{"formula": "rhombohedral BaTiO₃", "xc": "DFT (r2SCAN)", "temperature derivative of the energy gap at 300 K [meV/K]": -0.34, "band gap ZPR [meV]": -442, "band gap renormalization at 300 K [meV]": -489, "thermal shift of the energy gap on going from 0 to 300 K [meV]": -47, "directionally averaged high-frequency permittivity": 5.30, "experimental value": "BaTiO3 (P4mm): electronic permittivity 5.8 (square of refractive index)"}
{"formula": "ordered Hg₀.₂₅Cd₀.₇₅Se", "sg": "#215", "xc": "DFT (r2SCAN)", "thermal-expansion term (dE_g/dT)_TE at 300 K [meV/K]": -0.01, "thermal-expansion term of the zero-point band-gap renormalisation [meV]": -6, "thermal expansion contribution to the band gap renormalization at 300 K (including zero-point expansion) [meV]": -6}